popovite (Cu<sub>5</sub>O<sub>2</sub>(AsO<sub>4</sub>)<sub>2</sub>) by r2SCAN+U+rVV10 -> bipolar splitting 0.00 eV